DFT results

gas-phase dissociative ionization e⁻ + GaMe2Cl → GaMeCl + CH3⁺ + 2 e⁻
functional: B2GP-PLYP-D3(BJ)//ωB97X-D3(BJ)
remark: not checked against measurements
thermodynamic threshold (T = 0 K): 12.93 eV

InSb in F-43m, antiphase boundary on (110), after sliding sideways from the ideal structure
functional: DFT (r2SCAN)
expansion normal to the fault plane: 0.035 Å

hydrolysis of the Si–H bond of the silicon cluster model Si(SiH3)2F-H in water, 3 additional explicit water molecules, pure water, associative mechanism
functional: PBE0-D3(BJ)/SMD//B3LYP-D4
remark: this method missed its lab check
maximum Gibbs energy rise from the reactants or any minimum to a later transition state at 25 °C: 64.2 kJ mol⁻¹
per-bond log10 TST rate (rate in s⁻¹) in water alone at T = 25 °C: 1.5

ruthenium (Ru) in P63/mmc, Cu impurity on the (0001) surface, Cu adatom bound to the close-packed B-type step ({111}-like microfacet), one atom per 8.1 Å of step, unreconstructed stepped (01-19) surface, alternating A- and B-type steps, average terrace width 10.5 Å
functional: DFT (PBEsol)
height h above the ideal (unrelaxed) step edge: -0.15 Å
signed horizontal distance from the ideal, unrelaxed step edge (downhill positive): 2.22 Å
minimum Cu-Ru distance: 2.46 Å

NiPY in P63/mmc, crystal structure from r2SCAN
functional: HSE06 + Boltzmann transport with a constant mean free path
remark: not checked against measurements
relative resistivity change in a transverse magnetic field (orbital effect, averaged over three axes, B times mean free path of 100 T nm): 0.69 %
relative resistivity change in a transverse magnetic field (orbital effect, averaged over three axes, B times mean free path of 1000 T nm): 20 %
longitudinal Lorentz-force magnetoresistance Δρ/ρ_0 (three-axis mean, B × mean free path = 100 T nm): 0.13 %
longitudinal Lorentz-force magnetoresistance Δρ/ρ_0 (three-axis mean, B × mean free path = 1000 T nm): 4.2 %

a-In–Ga–Zn–O with cation ratio In:Ga:Zn = 1:1:2, O atom (neighbours Zn at 1.95 Å (which has 4 O), Zn at 2.04 Å (4 O), In at 2.05 Å (5 O), In at 2.14 Å (6 O)), pristine, quenched model 1, 1 eV broadening, energies calibrated against the measured ZnO peak
functional: r2SCAN with a full core hole
remark: not checked against measurements; a learned potential made the glass
O K-edge XANES peak height (absolute cross section, peak 1 of 4): 0.96 Mb
σ_peak (O K-edge, 2nd of 4 peaks): 0.58 Mb
O K-edge absorption cross section at the 3rd of 4 peaks: 0.85 Mb
O K-edge XAS peak cross-section (peak 4 of 4): 0.39 Mb

H-passivated Si0.5Ge0.5(001)-(2×1) strained to the Si lattice constant (−2.0%), reaction H* + H* → H2(g) (recombinative desorption) at the two atoms of one dimer (Si-H and Si-H), lateral cell area of 2.36 nm²
functional: transition-state theory on r2SCAN+rVV10
remark: this method missed its lab check on barriers; one random arrangement of the alloy
log k (base 10, s⁻¹), 400 °C: -6.1
log k (base 10, s⁻¹), 600 °C: -1.6
log k (base 10, s⁻¹), 800 °C: 1.3
log k (base 10, s⁻¹), 1000 °C: 3.2

a-In–Ga–Zn–O with cation ratio In:Ga:Zn = 1:1:4, Ga atom (neighbours O at 1.83, 1.85, 1.86 and 1.87 Å; nearest metal Ga at 2.99 Å), quenched, defect-free, sample ID 3
functional: DFT (r2SCAN)
remark: not checked against measurements; a learned potential made the glass
initial-state chemical shift of the Ga 1s binding energy from its mean in the defect-free film: -0.06 eV